Simulation summary

When AuK2O2Rb3Te in Pmm2, orthorhombic is calculated with r2SCAN+rVV10 (remark: doubtful: it includes the strain energy of another functional's geometry), the excess enthalpy over a mechanical mixture of P4/mmm K5AuO2Te and P4/mmm Rb5AuO2Te is 9.118 meV per atom.